Formula; Space group; Case; Method; Energy of substitution [eV]
Ti5C2N3; C2/m; point defect P_C, 1/6 substitution; MACE-MPA-0 (machine-learned potential); 1.19
ordered TiPtSi0.5Ge0.5; P-4m2; point defect Co_Pt, 1/8 substitution; DFT (PBEsol); 1.04
NbW2Mo2C5; P3m1; point defect Fe_W (site 2 of 2), 1/8 substitution; PET-OMat-S (machine-learned potential); 1.94
TiRuTe; F-43m; As substituting for Te, 1 in 8; DFT (PBEsol); 0.41
MoIrCuAl6; Cm; point defect Li_Cu, 1/4 substitution; r2SCAN meta-GGA; 1.26
D019 Ti3In; P63/mmc; Ag substituting for In, 1 in 6; PET-MAD-S 1.6 (machine-learned potential); 1.52
TaNbN; P4/nmm; point defect O_N, 1/8 substitution; MACE-MPA-0 (machine-learned potential); -1.01
Al5P2As3; Cm; Sn substituting for As (site 3 of 3), 1 in 9; PET-MAD-S 1.6+D3(BJ) (machine-learned potential); 3.00